{"formula": "Li3Nb2BiO9", "sg": "P-3m1", "xc": "optB88-vdW", "ΔEf [eV atom⁻¹]": -2.21}
{"formula": "phi-AgIn2", "sg": "I4/mcm", "xc": "DFT (LDA)", "ΔEf [eV atom⁻¹]": -0.06}
{"formula": "SrZn3", "sg": "R-3m", "xc": "PET-OMat-S (machine-learned potential)", "VRH shear modulus G [GPa]": 21.51, "polycrystalline Young's modulus (Hill) [GPa]": 54.35, "second-order elastic constant C11 [GPa]": 94.81, "second-order elastic constant C12 [GPa]": 26.30, "second-order elastic constant C13 [GPa]": 11.71, "second-order elastic constant C33 [GPa]": 65.39}
{"formula": "Ba4SbTe2Cl", "sg": "I4/mmm", "xc": "DFT-HSE06", "theoretical density [g cm⁻³]": 4.705, "mean nearest-neighbor separation [Å]": 3.449, "length of lattice vector a [Å]": 6.956, "c-axis lattice parameter [Å]": 14.03, "mean distance between the barium site and the 6 closest atoms [Å]": 3.488}